GGA-PBE predicts that Ti2VC3 (I4/mmm) has an E_form of -0.76 eV/atom.
GGA-PBE gives MnFe2Co (C2/m) an E_form of 0.05 eV/atom.
AM05 gives hexagonal C2MoSiTi2 (P-6m2) an E_form of -0.71 eV/atom.
PET-MAD-S 1.6 (machine-learned potential) predicts that TiSn2Se6 (R-3) (remark: doubtful: it includes the strain energy of another functional's geometry) has an E_form of -0.66 eV/atom.
DFT-LDA gives trigonal Co10CuNi (P3m1) (remark: doubtful: it includes the strain energy of another functional's geometry) an E_form of 0.06 eV/atom.
GGA-PBEsol predicts that monoclinic AlGaN2 (Cm) has an E_form of -1.07 eV/atom.
PET-OMat-S (machine-learned potential) predicts that tetragonal AgAl2Ta (I4/mmm) has an E_form of 0.12 eV/atom.
PET-OMat-S (machine-learned potential) gives tetragonal LiNaS2Zn (I-4m2) an E_form of -1.03 eV/atom.
In experiments on AgBiSe2 (P-3m1), the formation enthalpy is -94.1 kJ/mol, or -0.244 eV/atom (298 K, EMF). GGA-PBEsol gives trigonal AgBiSe2 (P3m1) an E_form of -0.09 eV/atom.
GGA-PBE predicts that rhombohedral B2GaLaO6 (R3) has an E_form of -2.54 eV/atom.
PET-OMat-S (machine-learned potential) gives hexagonal CdS2Zn (P-6m2) (initial space group Amm2) an E_form of -0.54 eV/atom.
PET-OMat-S (machine-learned potential) gives rhombohedral N5Sc4Y (R-3m) an E_form of -1.90 eV/atom.
DFT-LDA predicts that hexagonal C2NbSiTi2 (P-6m2) has an E_form of -0.84 eV/atom.
PW91 gives orthorhombic N2NbTa (Imm2) an E_form of -1.16 eV/atom.
DFT-LDA gives rhombohedral Al2O6PbZr (R32) (remark: doubtful: it includes the strain energy of another functional's geometry) an E_form of -2.89 eV/atom.
r2SCAN meta-GGA predicts that hexagonal C12CdLi (P6/mmm) (remark: doubtful: it includes the strain energy of another functional's geometry) has an E_form of -0.05 eV/atom.
PBE+U gives K3V3C2O12 (P31m) an E_form of -2.21 eV/atom.
Measurements on Cu2Se4SnZn (I-4) find a formation enthalpy of -391.91 kJ/mol (298 K, calorimetry from elements). MACE-MPA-0 (machine-learned potential) predicts that stannite Cu2Se4SnZn has an E_form of -0.40 eV/atom.
PET-OMat-S (machine-learned potential) predicts that trigonal AsIn6P5 (P3m1) has an E_form of -0.23 eV/atom.
GGA-PBEsol predicts that monoclinic Ba2LaO6Ta (C2/m) has an E_form of -3.18 eV/atom.
SevenNet-0 (machine-learned potential) gives NbW (R-3m) (remark: doubtful: it relaxed to a cell whose proportions differ from the given one's by over 8%) an E_form of -0.04 eV/atom.
DFT-LDA gives orthorhombic Ge3O8Zr (C222) (remark: doubtful: it includes the strain energy of another functional's geometry) an E_form of -2.32 eV/atom.
GGA-PBE gives tetragonal Se2Te3Zn5 (I-4m2) (remark: doubtful: it includes the strain energy of another functional's geometry) an E_form of -0.54 eV/atom.
GGA-PBEsol predicts that Ba3Al2TiO8 (Cm) has an E_form of -2.83 eV/atom.